First-principles data

* amorphous HfO2 bearing 6.7 fluorine atoms per square nanometer, MoO2Cl2 adsorbed on a full inhibitor layer of (dimethylamino)trimethylsilane (bound by SiMe3(NMe2) + F* → C2H6N* + SiC3H9F; 2.5 per nm²), 1.19 nm² periodic slab model: r²SCAN+rVV10 (remark: not checked against measurements; includes a rearrangement of the surface; one patch of a glass that a learned potential made; the slab has a lower form) molecular adsorption energy (negative if bound) -1.37 eV
* clean (100) surface of TiN, H2 adsorbed on a full inhibitor layer of 1,3-dimethylimidazol-2-ylidene (bound by IMe → C5H7N2* + ½ H2; 3.4 per nm²), 1.78 nm² periodic slab, gas held at 10 Pa: transition-state theory on r²SCAN+rVV10 (remark: this method missed its lab check on layers' densities and losses) log10 of the equilibrium fractional coverage by the intact molecule, ignoring reactions (250 °C) -7.8
* α-cristobalite SiO2(101) with a surface NH2 density of 4.9 nm⁻², bis(cyclopentadienyl)ruthenium adsorbed, 1.63 nm² periodic slab, gas held at 10 Pa: transition-state theory on r²SCAN+rVV10 (remark: not checked against measurements; the slab has a lower form; the surface is metastable, as it has a lower form) log10 of the equilibrium fractional coverage by the intact molecule, ignoring reactions (250 °C) -5.6
* clean Cu(111), reaction Ru(EtCp)2 → Ru(EtCp)* + EtCp* (Ru(EtCp)2 = bis(ethylcyclopentadienyl)ruthenium) at a full inhibitor layer of (dimethylamino)dimethyl(octyl)silane (bound by SiMe2(nOct)(NMe2) → SiC12H28N* + ½ H2; 1.3 per nm²), 1.48 nm² periodic slab, gas held at 10 Pa: transition-state theory on optB88-vdW//r²SCAN+rVV10 (remark: not checked against measurements; a surface atom is drawn up, over an unknown barrier; from a constrained structure, not a true saddle; the final products' energy is unknown; with estimated vibrations) log10 of the net rate per site in s⁻¹, ignoring competing reactions (150 °C) -29.1, log10 of the net rate per site in s⁻¹, ignoring competing reactions (250 °C) -23.6, log10 of the net rate per site in s⁻¹, ignoring competing reactions (350 °C) -19.9
* clean W(110), reaction C11H26NSi* → C8H17* + C3H9NSi* at a full inhibitor layer of (dimethylamino)dimethyl(octyl)silane (bound by SiMe2(nOct)(NMe2) → SiC11H26N* + CH3*; 1.3 per nm²), 1.48 nm² periodic slab model: transition-state theory on optB88-vdW//r²SCAN+rVV10 (remark: r2SCAN+rVV10 missed its lab check on layers' densities and losses; an unconfirmed saddle; the saddle may be that of another motion; with estimated vibrations) Arrhenius activation energy of the forward reaction (250 °C) 0.68 eV, log10 of the rate constant of the forward reaction in s⁻¹ (250 °C) 6.9, log10 of the forward rate per site in s⁻¹, ignoring the reverse reaction (250 °C) 6.9
* clean Ru(0001), tetrakis(dimethylamido)hafnium adsorbed on a full inhibitor layer of 1-hexene (bound by BuCHCH2 → C6H11* + ½ H2; 4.4 per nm²), 1.57 nm² periodic slab model: r²SCAN+rVV10 (remark: not checked against measurements) molecular adsorption energy (negative if bound) -0.73 eV